Simulation summary

RhPt6Cu5 in Immm, No. 71; r2SCAN; interband ε2 (0.5 eV): 188; interband ε2 (0.75 eV): 112; interband ε2 (1 eV): 67; interband ε2 (1.25 eV): 46; interband ε2 (1.5 eV): 34; interband ε2 (2 eV): 20